At the DFT-r2SCAN level, an O atom (bonded to 1 In, 1 Ga and 1 Zn; 3.46 Å from the defect) at interstitial H (charge -1; as a hydroxyl; nearest metals Zn at 2.4 Å, Ga at 2.6 Å, In at 2.6 Å, In at 2.9 Å and Zn at 3.2 Å) in amorphous InGaZnO4 (remark: not checked against measurements; a learned potential made the glass; it may ionize in a larger cell; metals trap two of the electrons, and in HSE06 such forms are almost never as stable as charge +1; includes a lasting rearrangement of the glass; without the cell's charged background, about 0.2 eV higher per unit of positive charge; with the core hole its sign may differ) shows an initial-state O 1s binding-energy shift (relative to its element's mean in the defect-free film) of -0.09 eV and an initial-state O 1s binding-energy shift (relative to the same atom without the defect) of -0.25 eV.